Simulation summary

1. Ga2O3 (amorphous), O atom (bonded to 3 Ga; 3.46 Å from the defect) at interstitial H (charge -1; as H on metal; nearest metals Ga at 1.6 Å, Ga at 1.8 Å, Ga at 3.3 Å, Ga at 3.3 Å and Ga at 3.4 Å): r2SCAN (remark: not checked against measurements; a learned potential made the glass; usually not the lowest form at this charge; without the cell's charged background, about 0.2 eV higher per unit of positive charge; with the core hole its sign may differ) initial-state oxygen 1s core-electron binding energy minus its mean value in the film without defects 0.10 eV, O 1s binding energy shift in the initial-state approximation, relative to the same atom without the defect -0.18 eV